Within HSE06@PBE, a sheet of Sb4Se3Te3 (+3% biaxial strain in its plane) is found to have an electron affinity of 5.0 eV.